Calculated properties

| compound | symmetry | functional | density of states within about 0.4 eV of the Fermi energy [states/eV per atom] | Γ-point frequency of the computational cell's topmost phonon branch [1/cm] |
|---|---|---|---|---|
| Ti3AlN | Pm-3m | HISS | 0.625 | 662.0 |